Simulation summary

Compound  Symmetry  System  Theory  Theoretical band-gap energy [eV]  experimental value
TiSSe  P3m1  -  HSE06+D3(BJ)  0.00  -
Al5P3Se3  Pmm2  -  HSEsol  1.61  -
TaN  P-62m  under biaxial strain of -1.6% in the (0001) plane  HSE  0.00  unstrained TaN (ε, hexagonal, P-62m): band gap = 0 eV (a metal, no gap)
Li2GeSe3  Imm2  under biaxial strain of +2% in the (001) plane  r²SCAN  0.94  -